Calculated properties

formula  system  theory  remark  ¹¹⁵In NQCC (C_Q) [MHz]  quadrupolar asymmetry parameter η<sub>Q</sub>
InGaZnO<sub>4</sub> in the amorphous state  In atom (bonded to 6 O; 3.90 Å from the defect) at an O vacancy holding two H (charge 0; as two H on metals; the missing O was bonded to 1 Ga and 3 Zn; nearest metals Zn at 1.7 Å, Zn at 1.9 Å, Zn at 2.5 Å, Ga at 3.1 Å and In at 3.4 Å)  DFT-r2SCAN  such values missed their lab check, which had only other elements; a learned potential made the glass  143  0.74